- Cd3ZnMg2Se4Te2 [Cm, no. 8]: r2SCAN+rVV10 cell volume per atom 28.7 Å3/atom
- Cu3Au2 [R-3m, no. 166]: LAK ΔH_f 0.04 eV atom⁻¹
- AlIn3Sc2N6 [Cmmm, no. 65]: PBEsol bulk modulus B_0 195 GPa
- antifluorite dimagnesium silicide, (001)-plane biaxial strain: -1%: LDA E_strained − E_unstrained 1.858 meV atom⁻¹, mean in-plane stress (negative in compression) -1.441 GPa